DFT results

Compound	Case	Theory	Remark	²⁹Si isotropic hyperfine coupling constant [MHz]	²⁹Si anisotropic HFCC A_aniso (A∥ = A_iso + 2A_aniso) [MHz]
4H-SiC	nearest-neighbor Ti_Si–O_i pair, 4H polytype, charge -1, spin 1/2, on the quasi-cubic site of Si, about Cs symmetry, nucleus: Si with 4 C at 1.84 to 1.92 Å, 2.96 Å from the atom with the most spin	DD-PBE0 on HSE06 geometries	this charge is never the stable one; sensitive to the k-mesh; rough, as it's sensitive to the k-mesh; the isotropic part lacks core polarization	3.25	-2.51
c-Si	point defect Bi_Si, charge 0, spin 1/2, about Td symmetry, nucleus: Si with 3 Si at 2.33 Å and 1 Bi at 2.63 Å, with the most spin, mean of 4 alike	DD-PBE0 on HSE06 geometries	the cell is far too small for this state; the isotropic part lacks core polarization	-2.85	-5.01